Simulation summary

rev-vdW-DF2 gives TiCp2Cl2 adsorbed on bare Cu(111) (1.14 intact molecules per nm²) a min. d(Cl–Cu), adsorbate Cl to surface Cu of 2.55 Å.